1. tetragonal ScFeCo2C (space group No. 123): r2SCAN electric field gradient (EFG) Vzz at scandium nuclei 0.81 ×10²¹ V/m², quadrupole asymmetry parameter for scandium 0.00, absolute value of eQV_zz/h at the scandium nucleus 4.33 MHz, highest nuclear quadrupole resonance frequency of scandium 0.928 MHz, electric field gradient (EFG) Vzz at iron nuclei -3.99 ×10²¹ V/m², quadrupole asymmetry parameter for iron 0.00
2. monoclinic FePTe (space group No. 14): r2SCAN second-order elastic constant C44 107 GPa, second-order elastic constant C55 97.5 GPa, second-order elastic constant C66 125 GPa, second-order elastic constant C15 1.2 GPa, second-order elastic constant C25 -12.3 GPa, second-order elastic constant C35 -29.3 GPa